First-principles data

Formula & Symmetry & Case & Functional & Remark & Result \\
\hline
CaN$_{6}$Zr$_{5}$(010) surface & C2/m, No. 12 & 14.6 Å thin film & r2SCAN+SOC & - & work function 2.65 eV \\
BaGeLi$_{2}$O$_{4}$(100) surface & I$\bar{4}$2m, No. 121 & 8.1 Å thin film & r2SCAN+D3(BJ)-ATM & doubtful: it includes the strain energy of another functional's geometry & surface energy 1.03 J/m² \\
Ge$_{2}$Sn(001) surface & Cmcm, No. 63 & 10.3 Å layer with hydrogen surface passivation & GGA-PBEsol & - & density of states within about 0.2 eV of the Fermi level 0.076 states/eV per atom \\
Cl$_{6}$CrCs$_{2}$In & Fm$\bar{3}$m, No. 225 & - & LDA & not the ground state & largest spin moment on one atom 3.155 μB \\
Sc2Co3Al & - & (10-10) film, about 9 Å thick (on the ordered crystal's own axes), with Ni for the outermost Co & HSE & doubtful & work function 3.48 eV \\
Ir$_{6}$MoRh & P$\bar{6}$m2, No. 187 & neutral B interstitial ($\mathrm{B_{i}}$), 24-atom cell, chemical potentials of the pure elements & PET-OMat-S (machine-learned potential) & - & defect formation energy 1.35 eV \\
Sn$_{2}$SrZn$_{2}$(010) surface & P2$_{1}$/m, No. 11 & 9.0 Å thin film & v2-sregTM & - & work function 3.85 eV \\
Ag$_{3}$Al$_{4}$AuSr$_{2}$ & P$\bar{4}$m2, No. 115 & neutral Sr self-interstitial ($\mathrm{Sr_{i}}$), 30-atom cell, chemical potentials of the pure elements & r2SCAN+SOC & doubtful: it includes the strain energy of another functional's geometry & defect formation energy 2.67 eV \\
copper(II) hexafluorozirconate(001) surface & C2/m, No. 12 & 8.3 Å thin film & GGA-PBEsol & - & electron affinity 7.94 eV \\
AuBa$_{4}$Sr(010) surface & P2$_{1}$/m, No. 11 & 16.7 Å thin film & HSE & - & work function 2.26 eV \\
wurtz-stannite Cu$_{2}$HgS$_{4}$Si & - & substitutional Fe impurity at the Hg site ($\mathrm{Fe_{Hg}}$), substitution level 1/4 & HISS & - & calculated widest gap near the Fermi level 2.476 eV; calculated gap between filled and empty levels 2.476 eV; net spin moment of the cell 4 μB; largest spin moment on one atom 3.608 μB \\
CaInN & P4/nmm, No. 129 & - & PET-OMat-S (machine-learned potential) & without LO-TO splitting & top optical phonon 626 cm⁻¹ \\
RuO2 & P42/mnm & - & GGA-PBEsol & - & density of states within about 0.4 eV of the Fermi level 0.696 states/eV per atom \\
BaCaMg & C2/m, No. 12 & substitutional Zn impurity at the Mg site ($\mathrm{Zn_{Mg}}$), substitution level 1/12 & HSE & doubtful: the average over energy may be far from the value at the Fermi level itself, and can even change the other way & density of states within about 0.4 eV of the Fermi level 0.988 states/eV per atom \\
MoTlOI4 & C2 & sheet, 1 layer & r²SCAN & not the ground state & electron affinity 5.14 eV \\
Au$_{2}$Pd$_{7}$Ta$_{3}$ & I4/mmm, No. 139 & substitutional W impurity at the Ta site ($\mathrm{W_{Ta}}$) (next to 12 Pd), substitution level 1/6 & r2SCAN+SOC & - & density of states within about 0.4 eV of the Fermi level 0.514 states/eV per atom \\